DFT results

We ran HSE06 on Zr2MnK2Te6 in C2/m and found that its calculated minimum direct energy gap is 0.93 eV and its bandgap calculated with spin–orbit coupling (SOC) is 0.63 eV. We ran r²SCAN on Fe2U3Ge7 in Cmmm and found that its L* is 76, its colour parameter a* is 3, its b* value is 3 and its chroma C* is 4. When Ni4MnY in Cmmm is calculated with r²SCAN, the incompressibility is 144 GPa. We ran r2SCAN+SOC on La2MgPtO6 in P21/c and found that its spin-orbit-induced spin splitting in the valence band is 0.00 meV, its spin-splitting coefficient αVB is 0.00 eV Å, its spin splitting ΔCB is 0.00 meV and its conduction-band spin-splitting coefficient α is 0.00 eV Å. When Zn6Rh2Mn in C2/m is calculated with r²SCAN, the free-carrier plasma frequency is 3.83 eV, the rms Fermi velocity ⟨v_F²⟩^(1/2) is 5.21 ×10⁵ m/s, the product of electrical resistivity ρ and carrier mean free path λ is 18.5 ×10⁻¹⁶ Ω m², the minimum plasma frequency is 3.22 eV, the ħω_p (max) is 4.70 eV and the ρ0λ along the best axis is 12.7 ×10⁻¹⁶ Ω m². When GaRh6Mg5 in Immm is calculated with r²SCAN, the real part of the relative permittivity at 633 nm is -4.5 and the imaginary part of the dielectric function at 633 nm is 13. We ran r²SCAN on V2N (divanadium nitride) in Pbcn and found that its abs. cross section per particle volume (small sphere in water, 400–700 nm) is 12 μm²/μm³ and its abs. cross section per particle volume (small sphere in water, 700–1350 nm) is 4.0 μm²/μm³. We ran r2SCAN+U on FeTiO3 (iron titanium trioxide) in Cmcm and found that its electron density-of-states effective mass is 2.9 mₑ, its conduction band effective density of states Nc at 300 K is 1.3e+20 per cm³, its E(next same-spin CB) − E(lowest CB) is 0.03 eV, its hole eff. mass is 25 mₑ, its density-of-states mass md* for holes is 22 mₑ and its effective density of states in the valence band at 300 K is 2.5e+21 per cm³. We ran r²SCAN on ThCaLi2S4 in P2/m and found that its enthalpy of formation is -2.01 eV/atom. We ran r2SCAN shifted to the HSE06 gap on Ti3Zr5Pb8O24 in Pm and found that its photon energy hν at the 1 per micron onset of direct absorption is 3.94 eV, its calculated absorption edge offset above Eg is 0.32 eV, its photon energy hν at the 10 per micron onset of direct absorption is 4.42 eV, its absorption coefficient at 589 nm from direct transitions is 0.00 per μm and its theoretical maximum power conversion efficiency of a 0.5 μm thick solar cell from direct absorption is 0.1 %. When CsBrO3 (caesium bromate) in R3m is calculated with r²SCAN, the average Bader volume per Cs atom is 34.9 Å³, the average Bader volume per Br atom is 14.6 Å³ and the average Bader volume per O atom is 17.1 Å³. When Y3ZnN in Cmcm is calculated with r²SCAN, the enthalpy of formation is -0.91 eV/atom.